Simulation summary

r²SCAN ΔSCF predicts that a vacancy of N next to interstitial H in wurtzite GaN [P63mc] (charge 0, atom: N with 4 Ga at 1.92 to 1.96 Å, 3.3 Å from the defect) (remark: such values missed their lab check) has a binding-energy shift of the N 1s photoemission peak from its position in the defect-free material of -0.37 eV, an initial-state component of the nitrogen 1s XPS chemical shift, referenced to the defect-free host of -0.30 eV and a final-state contribution to the N 1s core-level shift relative to the perfect crystal of -0.07 eV.
B2GP-PLYP-D3(BJ)//ωB97X-D3(BJ) predicts that electron-attachment-induced fragmentation of gaseous V(SH) into SH⁻ and a neutral vanadium atom (remark: not checked against measurements; a ground state's spin is unsure) has a thermochemical threshold at 0 K of 0.80 eV.
r²SCAN-D4//ωB97X-D3(BJ) gives dissociative ionization of gaseous CHF2CF2CH2F to CHF2CF2⁺ + CH2F + 2e⁻ by electron impact (parent molecule: 1,1,2,2,3-pentafluoropropane) a thermochemical threshold at 0 K of 12.64 eV.
rev-vdW-DF2 gives an ordered monolayer of the aminosilane C15H36N2Si (O-H* + R-SiMe2(NMe2) → O-SiMe2R* + HNMe2, R = 11-aminoundecyl) on α-cristobalite SiO2(101) with 4.9 Q³ silanols per nm² (2.45 × 10¹⁴ molecules/cm², 2 per cell) a number of tail bonds in the gauche conformation of 0 per cell, a mean number of adsorbate–substrate bonds of 1 per molecule and a mean molecule–substrate silicon–oxygen bond distance of 1.69 Å.
LC-ωPBE-D3(BJ)/SMD//B3LYP-D4 with no outer waters and a literature proton hydration energy predicts that the dissociation of [Pd(OH)(H2O)3]⁺ into [Pd(OH)2(H2O)2] and H⁺ in aqueous solution (remark: the same calculation in ωB97M-V/SMD missed its lab check; the method's mean absolute error on like measurements is 4.1 log units) has a negative base-10 logarithm of the acid dissociation constant at 25 °C of 5.5.
r2SCAN gives an O atom (bonded to 1 In, 1 Ga and 2 Zn; 2.83 Å from the defect) at an O vacancy holding two H (charge 0; as two H on metals; the missing O was bonded to 2 In and 2 Zn; nearest metals Zn at 1.8 Å, Zn at 2.0 Å, In at 2.2 Å, Ga at 3.4 Å and Ga at 3.5 Å) in amorphous InGaZnO4 (cooled at 270 K/ps) (remark: not checked against measurements; a learned potential made the glass; includes a lasting rearrangement of the glass; with the core hole its sign may differ) an initial-state O 1s core-level binding energy shift relative to the O average in the defect-free film of 0.30 eV and an initial-state O 1s core-level binding energy shift relative to the same atom in the defect-free structure of 0.24 eV.
optB88-vdW on rev-vdW-DF2 geometries gives an ordered monolayer of the amine C12H27N (R-NH2 → RNH2*, R = dodecyl) on bare Ru(0001) (3.97 molecules per nm², 1 per cell) (remark: this kind of calculation missed its lab check; such changes were mostly too negative; noisy by about 0.05 eV) a work-function modification Δϕ due to the coating of -2.67 eV.
r²SCAN-D4/SMD//B3LYP-D4 predicts that the splitting of the silicon model compound SiH2(OH)-SiH2SiH3 at the Si-Si bond by the F⁻ anion in water (explicit solvation by 3 further H2O, 1 mol dm⁻³ etchant, by an associative mechanism) (remark: this method missed its lab check) has a ΔGRC relative to isolated reactants (T = 25 °C) of 13.9 kJ/mol, an activation free energy from the separated reactants to the first transition state (Si–F bond formation) at 25 °C of 42.4 kJ/mol, a G_rel of the 1st intermediate (adduct, T = 25 °C, referenced to separated reactants) of 32.1 kJ/mol, a relative Gibbs energy of TS2 (Si-Si cleavage, 25 °C, separated reactants = 0) of 45.9 kJ/mol, a ΔG of the second intermediate vs. separated reactants (bond broken, new group bound to the center, 25 °C) of 32.5 kJ/mol and a Gibbs free energy of TS3 (H transfer) relative to the separated reactants at 25 °C of 23.8 kJ/mol.